At the r²SCAN+rVV10 level, an MFM capacitor at V = 0 (film: Pca21 Hf0.5Zr0.5O2 (001), both electrodes: TiN (111) with Ti termination) (8 cation planes thick, ordered alloy, at +1% biaxial strain, rock-salt TiN strained to fit the film, abrupt single-domain model, polarization counted from cubic fluorite, at the interface that the polarization points away from) (remark: not checked against measurements) shows a height of the first electrode layer above the film's outermost cations of 2.76 Å, a vertical buckling in the electrode's terminating layer at the interface of 0.17 Å, a Bader charge per unit area of the electrode half nearer the interface of 6.11 e/nm², an average net charge on the film's outermost oxygen atoms from Bader analysis of -1.41 e and a maximum O–cation rumpling at the film's termination (positive for O outward) of 1.65 Å.
At the r²SCAN+rVV10 level, a Pca2_1 Hf0.5Zr0.5O2(111) ferroelectric capacitor with Pt(111) electrodes under short-circuit boundary conditions (6 cation planes thick, ordered alloy, fcc Pt strained to fit the film, abrupt single-domain model, polarization counted from cubic fluorite, with Ta in place of all the outermost cations and 1/2 O added for each outermost cation at its top interface, polarized toward the top interface, at the interface that the polarization points toward) (remark: not checked against measurements; an electrode reconstructed; the film reconstructed here) shows a height of the first electrode layer above the film's outermost cations of 3.27 Å, a vertical buckling in the electrode's terminating layer at the interface of 0.19 Å, a Bader charge per unit area of the electrode half nearer the interface of -0.31 e/nm², an average net charge on the film's outermost oxygen atoms from Bader analysis of -1.14 e and a maximum O–cation rumpling at the film's termination (positive for O outward) of 1.04 Å.
According to r²SCAN+rVV10, a shorted capacitor of polar (Pca21) ZrO2 (001) between W(110) electrodes (8 cation planes thick, bcc W strained to fit the film, abrupt single-domain model, polarization counted from cubic fluorite, with 1/2 O removed and 1/2 N added for each outermost cation at its top interface, polarized away from the top interface, at the interface that the polarization points away from) (remark: not checked against measurements) has a height of the first electrode layer above the film's outermost cations of 2.84 Å, a vertical buckling in the electrode's terminating layer at the interface of 0.31 Å, a Bader charge per unit area of the electrode half nearer the interface of 4.12 e/nm², an average net charge on the film's outermost nitrogen atoms from Bader analysis of -1.48 e, an average net charge on the film's outermost oxygen atoms from Bader analysis of -1.23 e and a maximum N–cation rumpling at the film's termination (positive for N outward) of 1.61 Å.
According to r²SCAN+rVV10, a wurtzite-type AlN(0001) capacitor with Ti-terminated TiN(111) electrodes at zero bias (8 cation planes thick, rock-salt TiN strained to fit the film, abrupt single-domain model, with 1/3 N added for each outermost cation at its top interface, polarized toward the top interface, at the interface that the polarization points away from) (remark: not checked against measurements) has a height of the first electrode layer above the film's outermost cations of 2.62 Å, a vertical buckling in the electrode's terminating layer at the interface of 0.00 Å, a Bader charge per unit area of the electrode half nearer the interface of 5.43 e/nm², an average net charge on the film's outermost nitrogen atoms from Bader analysis of -2.27 e and a maximum N–cation rumpling at the film's termination (positive for N outward) of 0.59 Å.
According to r²SCAN+rVV10, the Mo(110)/w-Al0.75Y0.25N(0001)/Mo(110) capacitor in short circuit (8 cation planes thick, ordered alloy with zigzag chains of the rarer cation, bcc Mo strained to fit the film, single domain, at the interface that the polarization points toward) (remark: not checked against measurements; the electrode is strained by up to 5.1%; an interface reacted; the film reconstructed here) has a height of the first electrode layer above the film's outermost cations of 2.59 Å, a vertical buckling in the electrode's terminating layer at the interface of 0.53 Å, a Bader charge per unit area of the electrode half nearer the interface of -1.89 e/nm², an average net charge on the film's outermost nitrogen atoms from Bader analysis of -2.21 e and a maximum N–cation rumpling at the film's termination (positive for N outward) of 1.35 Å.
At the r²SCAN+rVV10 level, a wurtzite-structured AlN(0001) thin film with ruthenium (0001) top and bottom electrodes shorted together (8 cation planes thick, hcp Ru strained to fit the film, abrupt single-domain model, with 2/3 N added for each outermost cation at its top interface, polarized away from the top interface, at the interface that the polarization points away from) (remark: not checked against measurements) shows a height of the first electrode layer above the film's outermost cations of 3.21 Å, a vertical buckling in the electrode's terminating layer at the interface of 0.05 Å, a Bader charge per unit area of the electrode half nearer the interface of 5.01 e/nm², an average net charge on the film's outermost nitrogen atoms from Bader analysis of -1.34 e and a maximum N–cation rumpling at the film's termination (positive for N outward) of 1.99 Å.